First-principles data

Within r²SCAN+rVV10, a surface O atom (bonded to 2 In, and to O of the adsorbate; 0.2 Å above the adsorbate-free surface's top heavy atom) beside adsorbed atomic O on clean (111) facet of bixbyite-structured In2O3 (coverage 0.56 × 10¹⁴ cm⁻²) (remark: a bond of the surface opens) is found to have a shortest bond length O-In of 2.15 Å, a longest bond length O-In of 2.17 Å and a bond length O-O (to the adsorbate) of 1.48 Å.